Computed values

Compound	System	Method	Remark	Average clamped static dielectric constant	Mean high-frequency relative permittivity	Static relative permittivity ε_r along the long axis a at constant strain	Static relative permittivity ε_r along the b axis at constant strain	Static dielectric constant parallel to the polarization axis c at constant strain
La-doped polar orthorhombic (Pca2_1) HfO2 with La on 6.25% of cation sites, compensating vacancies on 1.56% and uncompensated vacancies on 1.56% of the O sites	stress-free, Hf30La2O62 SQS supercell, one configuration	r2SCAN+rVV10	not checked against measurements	22.4	5.13	19.9	23.6	23.6